Simulation summary

| Formula | Space group | Functional | Remark | Energy of formation [eV/atom] |
|---|---|---|---|---|
| InIr | #12 | PET-MAD-S 1.6 (machine-learned potential) | - | -0.08 |
| AlWN2 | #156 | optB88-vdW | doubtful: it includes the strain energy of another functional's geometry | -0.96 |